Calculated properties

Formula	Space group	System	Method	Remark	Result
corundum (Al$_{2}$O$_{3}$)	-	tantalum interstitial (Ta$_{i}$), charge +1, spin 1, about S6 symmetry, nucleus: O with 4 Al at 1.84 to 1.98 Å, 4.29 Å from the atom with the most spin, mean of 6 alike	DD-PBE0 on HSE06 geometries	the sign means little, as η is near 1	electric quadrupole interaction constant eQV_zz/h of O-17 2.21 MHz
zinc-blende ZnS	F-43m	Ag on Zn's site next to Cl on S's site, in its lowest form at each charge	DD-r2SCAN	not checked against measurements	lowest principal elastic dipole moment at charge 0 (positive sign: defect expands the lattice) 5.1 eV; intermediate eigenvalue of the elastic dipole tensor in charge state 0 (positive for lattice expansion) 6.6 eV; largest principal value of the elastic dipole tensor in charge state 0 (positive for lattice expansion) 6.6 eV
α-cristobalite SiO$_{2}$(101) slab bearing 4.9 single silanols (≡Si-OH) per square nanometer of surface	-	band of the symmetric Mo-Cl stretch of Cl bonded to Mo (mixed with the skeletal bend at Mo bonded to two Cl, N and two O; one mode per cell) at the reacting site after the step O-MoOCl3* + NH3 → O-MoOCl2(NH2)* + HCl (earlier: MoOCl4 binds at O-H and loses Cl as HCl), computational cell 1.6 nm² in area	r2SCAN+rVV10	the product may have lower forms; less sure, as it couples to atoms that were held	portion of the band attributable to the stated motion 52 %
one H2 molecule on free-standing graphene with a 16-atom hole (four rings, fused as in pyrene) whose 10 rim atoms are replaced by O	-	at the transition state for permeation	r2SCAN+rVV10	-	harmonic wavenumber ν̃ of the highest-frequency guest mode (rigid membrane) 4415 cm⁻¹; harmonic wavenumber of the guest with the sheet held still (4th highest mode, negative if imaginary) -125 cm-1; harmonic wavenumber of the guest with the sheet held still (5th highest mode, negative if imaginary) -146 cm-1; imaginary vibrational frequency along the pathway with the membrane atoms frozen 199 cm⁻¹
P_Si near the Si$_{4}$O$_{5}$N$_{2}$/Si(001) interface	-	1.6 Å into the amorphous Si4O5N2 from interface 2, at a site bonded to 1 N + 3 O, Fermi level at the VBM of Si, against black P and Si	r²SCAN	one site in one model; not checked against measurements	E^f (q = +1) 2.66 eV
anatase O$_{2}$Ti	I4$_{1}$/amd	defect pair of a fluorine substitutional on oxygen and a magnesium substitutional on titanium (F$_{O}$–Mg$_{Ti}$), charge 0, spin 1/2, about C2v symmetry, nucleus: O with 2 Ti at 2.07 Å and 1 Mg at 2.17 Å, with the most spin	r2SCAN on HSE06 geometries	this charge is never the stable one; in a test radical the isotropic part was over 25% off the all-electron value	isotropic part of the ¹⁷O hyperfine tensor -98.4 MHz; electron–nuclear dipolar coupling constant T for ¹⁷O (A∥ = A$_{iso}$ + 2T) -124 MHz
rearranged form of bare β-Ga2O3(010), then modified (O replaced by 2 Cl: 2.9 per nm²)	-	recoil ejection of Cl from the surface, PKA: outermost Cl with 1 Cl–Ga bond to the surface, direction: outward normal, cell: 1.37 nm², temperature: 0 K	HSE06 on r2SCAN geometries	not checked against measurements	energy required to fully detach neutral Cl without re-optimisation of any atomic positions 4.05 eV
amorphous HfO$_{2}$ surface with F at an areal density of 6.7 atoms/nm²	-	C atom (bonded to 2 H, C and S) of intact adsorbed EtSH, surface concentration Γ = 0.84 nm⁻²	HSE06 ΔSCF on r2SCAN+rVV10 geometries	its lab check passed, but had no case like this; one small patch, and a learned potential made the glass; the surface is metastable, as it has a lower form	binding energy E$_{b}$ of the carbon 1s level with respect to the vacuum level of the surface without adsorbates (calibrated to one measured line) 291.53 eV
Sc(Me-amd)Cp2 adsorbed on Al/Sc-terminated Al3Sc(111) precovered with 3.4 C2H5 per nm²	-	2.03 nm² cell, Me-amd: N,N'-dimethylacetamidinate	RPBE//rev-vdW-DF2	the same calculation in rev-vdW-DF2 missed its lab check on clean surfaces; it binds differently on the clean surface	E$_{ads}$ − E$_{ads}$(clean surface), positive if weaker 0.40 eV
amorphous In-Ga-Zn oxide (In:Ga:Zn = 1:1:4)	-	Zn atom (bonded to 3 O; 3.96 Å from the defect) at interstitial H (charge -1; as a hydroxyl; nearest metals Zn at 2.5 Å, In at 2.6 Å, Zn at 2.9 Å, In at 2.9 Å and Zn at 3.4 Å)	HSE06 on r2SCAN geometries	such values missed their lab check; a learned potential made the glass; metals trap two of the electrons, and in HSE06 such forms are almost never as stable as charge +1; includes a lasting rearrangement of the glass	C_Q(⁶⁷Zn) 60.8 MHz
GaN	-	tungsten substitutional on gallium (W$_{Ga}$), charge +2, spin 1/2, about Cs symmetry, nucleus: N with 1 W at 1.94 Å and 3 Ga at 2.03 Å, 1.94 Å from the atom with the most spin	PBEsol on HSE06 geometries	-	¹⁴N isotropic hyperfine coupling constant -2.43 MHz; nitrogen-14 anisotropic hyperfine parameter (A∥ − a)/2 2.35 MHz; ¹⁴N NQCC 0.72 MHz; net unpaired spin inside the atomic Voronoi polyhedron 0.057 electrons
the gas-phase dissociative ionization e⁻ + HfF4(PH3) → HfF4⁺ + PH3 + 2 e⁻	-	-	CCSD(T)//ωB97X-D3(BJ)	not checked against measurements	thermodynamic energy threshold E$_{thr}$ at 0 K 14.74 eV
amorphous InGaZnO$_{4}$ with a surface OH density of 6.9 nm⁻²	-	band of the bend of OH bonded to Ga and In (one mode per cell) at the reacting site before the step O-Si(SiCl3)Cl2* + H2O → O-Si(SiCl3)Cl(OH)* + HCl (earlier: Si2Cl6 binds at O-H and loses Cl as HCl; SiCl3 = trichlorosilyl), computational cell 1.2 nm² in area	GGA-PBEsol	such values missed their lab check in r2SCAN+rVV10; one small patch, and a learned potential made the glass	wave number (harmonic) 961 cm⁻¹
Cu at the Σ3 symmetric tilt GB (coherent twin, plane (112), axis [1-10]) in bcc W	-	dopant on W site, 1.36 dopant atoms/nm²	r²SCAN	-	nearest-neighbor Cu-W distance (shortest) 2.68 Å; Bader charge q$_{B}$ of the Cu impurity -0.30 e; change in grain boundary normal expansion with respect to the clean boundary -0.03 Å
bond scission of adsorbed CF$_{3}$C(O)$_{2}$CC(CF$_{3}$)O that gives CF$_{3}$C(O)CC(CF$_{3}$)O* and O* on rhodium (100)	-	-	rev-vdW-DF2	this method missed its lab check	transition-state energy relative to the adsorbed reactant 0.20 eV
amorphous phase of In-Ga-Zn-O with 1:2:1 cation stoichiometry	-	O atom (neighbours Zn at 1.88 Å (which has 4 O), Zn at 1.96 Å (3 O), Ga at 1.98 Å (6 O), Zn at 2.09 Å (4 O); 2.62 Å from the defect) at interstitial H (charge -1; as H on metal; nearest metals Zn at 1.6 Å, Zn at 1.8 Å, Zn at 2.9 Å, In at 3.3 Å and Ga at 3.5 Å)	r2SCAN ΔSCF	not checked against measurements; a learned potential made the glass; usually not the lowest form at this charge; includes a lasting rearrangement of the glass; without the cell's charged background, about 0.2 eV higher per unit of positive charge	ΔBE(O 1s) relative to the O mean in the defect-free film -0.21 eV